Simulation summary

Within BKS (force field), alpha-quartz silica (space group P3221) is found to have a relative energy vs. the P41212 polymorph of -56.81 meV/atom.